Relaxed structures from a DFT study of Ga on Al's site near the interface of Al2O3 on Al0.25Ga0.75N(0001)

They can include metastable forms and reference structures, such as a clean host or a free molecule. Learned potentials proposed many of the starting structures, and made any amorphous part.

A periodic cell (Al70Ga57H4N75O79), relaxed in HSE06:
285
Lattice="11.4785 0 0 -0.4415 11.47 0 -0.3357 -0.4538 23.5157" pbc="T T T"
N 3.481 0.889 0.019
N 5.569 3.18 0.041
N 2.518 4.004 0.096
N 10.947 4.79 0.145
N 7.836 5.495 0.073
N 0.797 10.092 0.071
N 0.35 1.686 0.207
N 8.718 2.404 0.164
N 4.704 6.294 0.217
N 6.914 8.6 0.195
N 6.527 0.167 0.323
N 1.728 7.083 0.287
N 10.034 7.846 0.327
N 3.94 9.331 0.258
N 9.111 10.935 0.319
Al 5.164 1.459 0.731
Ga 2.177 2.187 0.721
Ga 7.337 3.72 0.699
Ga 10.47 3 0.775
Ga 4.306 4.464 0.764
Ga 1.226 5.255 0.815
Ga 9.562 6.006 0.82
Ga 6.532 6.769 0.788
Ga 2.561 10.627 0.765
Ga 10.951 11.342 0.813
Al 8.274 0.72 0.886
Al 3.479 7.579 0.856
Ga 0.348 8.354 0.858
Ga 8.662 9.105 0.897
Al 5.655 9.839 0.869
N 5.16 1.394 2.673
N 2.143 2.171 2.697
N 10.504 2.968 2.718
N 7.386 3.726 2.691
N 4.303 4.489 2.723
N 6.513 6.798 2.74
N 3.388 7.561 2.739
N 2.542 10.668 2.723
N 8.231 0.682 2.761
N 1.231 5.301 2.763
N 9.6 6.014 2.769
N 0.382 8.305 2.796
N 8.715 9.093 2.814
N 5.649 9.891 2.752
N 10.938 11.37 2.753
Al 6.492 0.183 3.342
Al 3.432 0.931 3.337
Ga 5.626 3.193 3.322
Ga 0.358 1.695 3.36
Ga 8.721 2.474 3.361
Ga 2.541 3.973 3.35
Ga 10.94 4.747 3.386
Ga 7.82 5.502 3.365
Ga 4.742 6.282 3.354
Al 1.673 7.044 3.379
Ga 10.057 7.808 3.388
Ga 6.944 8.58 3.408
Ga 3.858 9.366 3.353
Ga 0.799 10.115 3.399
Ga 9.153 10.89 3.398
N 6.513 0.176 5.24
N 3.395 0.893 5.251
N 0.303 1.717 5.313
N 8.771 2.473 5.315
N 5.635 3.211 5.276
N 2.536 3.972 5.298
N 10.917 4.704 5.342
N 7.8 5.54 5.316
N 4.786 6.31 5.309
N 1.656 7.032 5.274
N 10.024 7.835 5.337
N 3.832 9.383 5.3
N 0.816 10.123 5.341
N 9.161 10.836 5.347
N 6.979 8.56 5.357
Ga 8.275 0.678 5.932
Ga 5.167 1.425 5.899
Ga 2.088 2.186 5.947
Al 10.493 2.953 5.946
Ga 7.403 3.728 5.923
Ga 4.313 4.502 5.893
Ga 1.215 5.25 5.949
Ga 9.594 6.022 5.927
Al 6.52 6.804 5.913
Ga 3.421 7.578 5.917
Ga 0.34 8.323 5.937
Al 8.724 9.083 5.935
Ga 5.624 9.868 5.918
Al 2.542 10.627 5.923
Ga 11.38 -0.087 5.963
N 5.153 1.439 7.844
N 4.266 4.489 7.829
N 6.524 6.805 7.8
N 8.742 9.096 7.829
N 2.557 10.596 7.819
N -0.066 -0.062 7.915
N 8.277 0.704 7.889
N 2.051 2.218 7.919
N 10.489 2.898 7.852
N 7.426 3.694 7.873
N 1.243 5.221 7.92
N 9.607 6.005 7.868
N 3.426 7.616 7.868
N 0.342 8.308 7.882
N 5.579 9.876 7.864
Ga 5.615 3.222 8.449
Ga 4.75 6.291 8.417
Ga 6.951 8.617 8.445
Ga 6.49 0.196 8.513
Ga 3.394 0.908 8.506
Al 0.318 1.679 8.538
Al 8.741 2.448 8.467
Al 2.566 3.964 8.472
Ga 10.902 4.707 8.497
Ga 7.825 5.515 8.469
Ga 1.672 7.046 8.507
Ga 10.051 7.793 8.498
Al 3.849 9.374 8.467
Ga 0.802 10.086 8.538
Ga 9.187 10.884 8.503
N 4.761 6.27 10.337
N 8.771 2.476 10.351
N 5.588 3.255 10.381
N 2.646 3.974 10.372
N 7.793 5.528 10.419
N 10.055 7.761 10.443
N 6.928 8.699 10.382
N 3.848 9.407 10.361
N 9.207 10.88 10.449
N 6.454 0.218 10.47
N 3.365 0.863 10.459
N 0.285 1.664 10.474
N 10.873 4.685 10.467
N 1.689 7.017 10.481
N 0.839 10.024 10.501
Ga 7.382 3.703 10.934
Ga 1.233 5.186 10.885
Ga 2.089 2.202 11.024
Al 4.373 4.546 10.983
Ga 6.49 6.866 10.964
Ga 3.491 7.595 10.966
Ga 8.742 9.107 10.998
Al 5.58 9.923 10.99
Ga 8.274 0.691 11.057
Ga 5.092 1.51 11.089
Al 10.459 2.919 11.052
Ga 9.54 6.003 11.113
Al 2.541 10.586 11.113
Ga -0.062 -0.198 11.186
Ga 0.333 8.234 11.156
H 8.353 0.737 12.598
O 4.739 4.747 12.742
O 1.122 4.977 12.714
O 6.58 7.363 12.733
O 5.304 9.972 12.725
O 7.297 3.325 12.762
O 3.892 7.497 12.767
O 9.071 8.967 12.825
O 4.656 1.964 12.887
O 1.83 2.387 12.861
O 10.403 2.97 12.896
O 9.013 6.15 12.95
O 2.551 10.736 12.907
O -0.245 10.677 12.99
O 0.212 7.795 13.056
Al 8.142 7.671 13.537
Al 5.605 3.297 13.64
Al 8.731 2.813 13.737
Al 0.565 3.519 13.66
Al 5.295 8.366 13.686
Al 4.05 6.045 13.771
Al 0.863 6.326 13.814
Al 4.123 10.859 13.839
Al 10.581 9.166 13.964
Al 2.979 2.3 14.238
Al 1.146 11.049 14.191
O 8.691 1.265 14.646
O 2.46 6.152 14.614
O -0.211 5.141 14.727
Ga 9.341 5.667 14.738
O 6.972 8.585 14.743
O 5.58 0.414 14.863
O 4.15 3.574 14.863
O 5.085 6.827 14.935
O 4.262 9.387 14.857
O 3.134 0.629 14.998
O 9.621 7.611 14.998
O 0.477 0.692 15.107
O 6.657 2.907 15.104
O 8.959 3.914 15.062
O 0.715 9.524 15.111
O 9.47 10.211 15.129
O 1.463 3.027 15.171
Al 10.199 0.462 15.274
Al 7.055 1.111 15.463
O 7.488 5.866 15.624
Al 7.987 9.588 15.824
Al 6.496 7.281 16.011
Al 7.44 4.145 16.189
Al 2.47 6.461 16.349
Al 4.541 0.781 16.36
O 7.267 11.033 16.435
Al 0.704 1.971 16.496
Al -0.111 5.104 16.533
Al 4.096 9.12 16.546
Al 4.313 3.892 16.598
O 10.38 1.501 16.684
O 0.759 6.612 16.661
O 2.646 8.162 16.72
Al 0.956 8.892 16.749
O 9.772 5.785 16.911
Al 9.586 7.556 16.918
O 7.955 8.233 16.978
O 6.17 1.376 17.076
O 3.815 2.284 17.141
O 5.336 8.004 17.239
O 5.891 4.418 17.262
O 3.188 5.15 17.279
O 10.739 8.832 17.332
O 4.001 10.709 17.342
O 0.157 3.598 17.373
O 8.507 3.769 17.659
Al 7.144 0.286 17.948
Al 9.524 2.388 17.9
O 1.538 1.348 18.017
O 1.533 9.746 18.334
O 8.505 1.101 18.612
Al 9.052 5.299 18.603
Al 3.276 2.229 18.829
O 9.673 7.167 18.936
Al 5.063 7.609 18.948
Al 10.276 9.25 19.008
Al 1.545 -0.111 19.062
Al 5.868 4.552 19.079
O 5.916 10.722 19.132
Al 0.321 3.42 19.241
Al 4.101 10.578 19.245
O -0.624 10.97 19.181
O 10.561 2.155 19.337
O 2.151 3.607 19.261
Al 2.912 5.259 19.25
O 4.632 5.938 19.282
O 1.64 6.577 19.313
O 3.741 8.747 19.302
O 8.69 10.065 19.259
O 10.692 4.896 19.358
O 3.397 0.514 19.48
Al 1.937 8.382 19.531
Al 9.872 0.448 19.556
O 4.797 3.182 19.553
O 7.512 5.125 19.597
Al -0.221 6.61 19.726
Al 7.12 9.611 19.743
O 6.488 8.027 19.822
O 0.107 8.445 19.986
O 1.588 -0.368 21.012
O 6.72 2.021 21.229
O 0.522 3.55 21.176
O 3.023 5.08 21.177
O 3.982 10.537 21.213
O 9.321 0.575 21.28
O 3.392 2.203 21.427
Al 5.218 2.854 21.43
O 5.772 4.689 21.425
O 2.043 8.568 21.355
O 8.942 3.778 21.471
Al 7.574 5.051 21.536
O 10.768 6.254 21.454
O 7.236 9.687 21.511
Al 3.169 0.374 21.554
O 7.995 6.846 21.62
O 4.818 7.56 21.609
O 10.013 9.202 21.633
Al 0.475 9.515 21.642
Al 2.223 3.568 21.712
Al 8.328 2.057 21.794
Al 10.592 4.446 21.773
Al 6.612 8.004 21.77
Al 4.454 5.822 21.872
Al 3.662 8.922 21.906
Al 9.605 7.462 22.017
Al 8.751 10.42 22.012
H 0 1.21 22.704
H 6.218 -0.313 22.815
H 1.373 6.653 22.784

A periodic cell (Al70Ga57H4N75O79, charge -1, net moment 1 μB), relaxed in HSE06:
285
Lattice="11.4785 0 0 -0.4415 11.47 0 -0.3357 -0.4538 23.5157" pbc="T T T"
N 3.487 0.882 0.011
N 5.569 3.177 0.033
N 2.523 3.998 0.118
N 10.944 4.795 0.113
N 7.835 5.493 0.065
N 0.796 10.089 0.058
N 0.352 1.682 0.196
N 8.718 2.396 0.151
N 4.705 6.289 0.202
N 6.914 8.593 0.186
N 6.53 0.163 0.316
N 1.731 7.082 0.279
N 10.034 7.845 0.326
N 3.944 9.328 0.254
N 9.109 10.922 0.327
Al 5.167 1.457 0.726
Ga 2.178 2.177 0.724
Ga 7.342 3.717 0.688
Ga 10.472 3.005 0.751
Ga 4.313 4.463 0.767
Ga 1.216 5.255 0.805
Ga 9.565 6 0.809
Ga 6.532 6.763 0.782
Al 3.481 7.573 0.848
Ga 2.559 10.623 0.76
Ga 10.952 11.34 0.806
Al 8.277 0.718 0.882
Ga 0.35 8.352 0.853
Ga 8.66 9.094 0.901
Al 5.66 9.836 0.863
N 5.164 1.395 2.668
N 2.148 2.17 2.697
N 10.509 2.971 2.701
N 7.389 3.728 2.684
N 4.309 4.492 2.723
N 6.515 6.801 2.734
N 3.392 7.563 2.732
N 5.653 9.894 2.746
N 2.545 10.671 2.718
N 10.942 11.373 2.747
N 8.233 0.685 2.758
N 1.233 5.305 2.756
N 9.604 6.015 2.761
N 0.387 8.309 2.792
N 8.718 9.093 2.815
Al 6.495 0.186 3.338
Al 3.437 0.933 3.336
Ga 5.631 3.195 3.32
Ga 2.543 3.977 3.344
Ga 3.861 9.369 3.348
Ga 0.36 1.7 3.353
Ga 8.729 2.478 3.351
Ga 10.943 4.748 3.379
Ga 7.824 5.504 3.357
Ga 4.746 6.284 3.352
Al 1.677 7.047 3.373
Ga 10.062 7.808 3.382
Ga 6.946 8.581 3.405
Ga 0.803 10.119 3.397
Ga 9.157 10.893 3.392
N 6.519 0.183 5.239
N 3.403 0.9 5.253
N 0.31 1.726 5.311
N 8.781 2.48 5.31
N 5.642 3.216 5.278
N 2.544 3.979 5.296
N 10.925 4.71 5.339
N 7.807 5.548 5.311
N 4.792 6.318 5.309
N 1.663 7.04 5.271
N 10.032 7.843 5.333
N 3.837 9.391 5.298
N 0.824 10.133 5.342
N 9.169 10.843 5.345
N 6.985 8.566 5.355
Ga 8.283 0.686 5.924
Ga 5.173 1.433 5.902
Ga 2.095 2.196 5.944
Al 10.502 2.961 5.942
Ga 7.412 3.736 5.914
Ga 4.318 4.51 5.891
Ga 1.223 5.257 5.946
Ga 9.602 6.03 5.918
Al 6.527 6.811 5.907
Ga 3.427 7.586 5.915
Ga 0.347 8.333 5.932
Al 8.732 9.091 5.928
Ga 5.629 9.874 5.913
Al 2.55 10.636 5.923
Ga 11.387 -0.075 5.961
N 4.272 4.501 7.834
N 6.531 6.816 7.795
N 8.752 9.111 7.824
N 2.569 10.614 7.826
N -0.055 -0.041 7.921
N 8.283 0.716 7.886
N 5.16 1.452 7.857
N 2.059 2.234 7.925
N 10.498 2.909 7.854
N 7.437 3.706 7.867
N 1.256 5.232 7.924
N 9.62 6.019 7.862
N 3.435 7.631 7.87
N 0.352 8.325 7.882
N 5.585 9.886 7.863
Ga 5.629 3.241 8.442
Ga 4.758 6.305 8.414
Ga 6.962 8.627 8.434
Ga 6.502 0.2 8.504
Ga 3.396 0.929 8.512
Al 0.331 1.699 8.543
Al 8.75 2.459 8.456
Al 2.575 3.975 8.478
Ga 10.914 4.722 8.494
Ga 7.838 5.529 8.455
Ga 1.681 7.06 8.504
Ga 10.061 7.806 8.491
Al 3.858 9.387 8.468
Ga 0.811 10.103 8.535
Ga 9.197 10.899 8.496
N 8.781 2.488 10.341
N 4.773 6.286 10.338
N 5.609 3.276 10.384
N 2.661 3.985 10.391
N 7.808 5.545 10.403
N 10.068 7.781 10.439
N 6.943 8.71 10.371
N 3.859 9.424 10.369
N 9.22 10.901 10.447
N 6.468 0.215 10.473
N 3.37 0.899 10.487
N 0.305 1.694 10.498
N 10.883 4.706 10.469
N 1.697 7.037 10.481
N 0.855 10.054 10.506
Ga 7.409 3.729 10.921
Ga 1.242 5.206 10.882
Ga 8.29 0.706 11.046
Ga 5.125 1.52 11.032
Al 10.462 2.945 11.043
Al 4.388 4.568 10.987
Ga 6.509 6.878 10.951
Ga 3.497 7.604 10.968
Ga 8.755 9.124 10.985
Al 5.598 9.917 10.988
Ga 2.086 2.239 11.069
Ga 9.547 6.025 11.116
Ga 0.345 8.264 11.142
Al 2.556 10.609 11.112
Ga -0.052 -0.172 11.185
H 8.34 0.779 12.587
O 1.176 4.995 12.713
O 6.596 7.369 12.718
O 5.336 9.911 12.732
O 7.342 3.382 12.764
O 4.744 4.762 12.758
O 3.877 7.483 12.775
O 9.078 9.002 12.816
O 4.742 2.023 12.859
O 10.405 2.986 12.876
O 8.98 6.173 12.934
O 2.594 10.79 12.913
O 1.877 2.436 13
O -0.232 10.735 12.999
O 0.237 7.878 13.055
Al 8.158 7.696 13.527
Al 5.694 3.382 13.636
Al 8.757 2.811 13.741
Al 0.517 3.58 13.68
Al 5.319 8.296 13.692
Al 4 6.041 13.795
Al 0.856 6.376 13.774
Al 4.166 10.733 13.833
Al 10.588 9.204 13.946
Al 3.325 2.165 13.99
Al 1.146 11.157 14.195
O 8.689 1.25 14.63
O -0.324 5.321 14.587
Ga 9.297 5.682 14.738
O 2.421 6.17 14.65
O 5.546 0.386 14.825
O 6.979 8.556 14.757
O 4.151 3.529 14.858
O 5.108 6.789 14.91
O 4.246 9.305 14.868
O 3.104 0.69 15.001
O 9.6 7.641 14.991
O 0.447 0.795 15.079
O 6.682 2.886 15.095
O 9.018 3.88 15.088
O 0.757 9.652 15.132
O 9.492 10.195 15.128
Al 10.177 0.443 15.269
Al 7.046 1.063 15.441
O 0.853 3.343 15.417
O 7.47 5.804 15.597
Al 8.028 9.527 15.846
Al 6.509 7.236 16.012
Al 7.481 4.096 16.22
Al -0.121 4.737 16.341
Al 4.515 0.745 16.36
Al 2.361 6.343 16.418
O 7.274 10.988 16.413
Al 0.555 1.925 16.566
Al 4.345 3.845 16.602
Al 4.03 9.023 16.556
O 2.517 8.094 16.732
O 10.313 1.282 16.787
Al 0.989 9.102 16.777
O 9.762 5.682 16.875
O 0.744 6.141 16.86
Al 9.651 7.459 16.912
O 6.156 1.315 17.042
O 7.99 8.156 16.983
O 3.815 2.25 17.149
O 5.309 7.941 17.225
O 5.918 4.371 17.265
O 3.266 5.108 17.293
O 10.809 8.764 17.309
O 3.951 10.651 17.301
O -0.207 3.407 17.565
O 8.486 3.688 17.695
Al 7.169 0.266 17.933
O 1.502 1.319 18.011
Al 9.614 2.377 17.962
O 1.565 9.797 18.364
O 8.49 1.091 18.648
Al 9.073 5.236 18.577
Al 3.264 2.227 18.83
O 9.724 7.133 18.892
Al 5.061 7.577 18.947
Al 10.268 9.185 18.988
Al 1.513 -0.096 19.106
Al 5.879 4.534 19.08
O 5.898 10.694 19.09
O 2.099 3.587 19.215
Al 2.918 5.215 19.246
O 8.674 10.009 19.211
Al 4.078 10.561 19.216
O -0.641 10.906 19.187
Al 0.271 3.358 19.345
O 4.64 5.915 19.304
O 3.736 8.724 19.26
O 1.677 6.558 19.358
O 3.394 0.515 19.472
O 10.553 2.052 19.489
O 4.773 3.183 19.547
O 10.637 4.841 19.512
Al 1.941 8.362 19.53
Al 9.842 0.379 19.567
O 7.52 5.119 19.585
Al -0.189 6.572 19.706
Al 7.102 9.594 19.729
O 6.485 8.006 19.81
O 0.122 8.426 19.965
O 1.578 -0.355 21.016
O 6.705 2.001 21.22
O 0.538 3.524 21.22
O 3.035 5.033 21.173
O 3.976 10.522 21.187
O 9.275 0.519 21.288
O 2.047 8.581 21.346
O 3.387 2.193 21.424
Al 5.213 2.846 21.433
O 5.781 4.675 21.415
Al 3.174 0.366 21.55
O 8.924 3.762 21.476
Al 7.579 5.04 21.524
O 10.807 6.285 21.465
O 7.225 9.667 21.497
O 8.007 6.838 21.608
O 4.812 7.552 21.596
O 10.009 9.191 21.615
Al 0.469 9.51 21.629
Al 10.582 4.462 21.716
Al 8.321 2.033 21.774
Al 2.23 3.55 21.754
Al 6.613 7.985 21.761
Al 4.456 5.807 21.853
Al 3.665 8.917 21.907
Al 9.616 7.456 22.017
Al 8.736 10.389 22.027
H 0.011 1.206 22.692
H 6.222 -0.311 22.808
H 1.365 6.652 22.776
